First-principles data

KSbTe2 (R3m) was studied in GGA-PBEsol (remark: without LO-TO splitting), where its maximum zone-center phonon frequency (no LO-TO splitting) equals 158 cm^-1.
MnFePd2 (I4/mmm) was studied in HSE06 (remark: not the ground state; without LO-TO splitting), where its maximum zone-center phonon frequency (no LO-TO splitting) equals 222 cm^-1.